Formula & Space group & Theory & Result & experiment \\
\hline
L12 FePd3 & Pm-3m & HSE06 & density of states within about 0.4 eV of the Fermi level 0.397 states/eV per atom; spin polarisation near the Fermi level -29.81 %; largest spin moment on one atom 3.842 μB & ordered moment 3 μB (for Fe, atomically ordered, neutron diffraction) \\
In5Ga2P2As5 & Imm2 & LDA & calculated gap between filled and empty levels 0.000 eV & - \\
CsRb2LaF6 & C2/m & vdW-DF3-opt1 & calculated band gap 5.51 eV & - \\
AuAsS4 & P-1 & r2SCAN+D3(BJ) & lattice constant a 5.782 Å; lattice constant b 7.132 Å; lattice constant c 8.010 Å & - \\